formula & system & method & remark & result \\
\hline
Pd at the Σ19 (116)[1-10] STGB in bcc Mo & solute concentration at the boundary of 1 atom/0.61 nm² & RPBE & the same calculation in r2SCAN missed its lab check & ΔE_seg for the most stable segregation site, bulk Mo substitutional reference (negative = attractive) -1.30 eV \\
Zr segregant at the N-terminated Mo(110)/TiN(111) coincidence interface & 1 solute per 0.98 nm², 14:13 surface unit cell match, twist angle 0.8°, TiN strain 0.2% and -2.7% & DFT-r2SCAN & not checked against measurements; an idealized interface, with no sites tried inside the TiN & ΔE_seg for the most stable segregation site, bulk Mo substitutional reference (negative = attractive) -1.60 eV \\
Hf segregant at the coincidence interface between Mo(110) and β-Si3N4(0001) & most stable interstitial site, solute density one per 1.05 nm², cells matched 15:2 at the surfaces, in-plane twist 19.5°, Si3N4 strains 3.6% and 1.5% & DFT-r2SCAN & not checked against measurements; an idealized interface, with no sites tried inside the Si3N4 & E_seg relative to a substitutional site in bulk Mo (negative if bound) -0.81 eV \\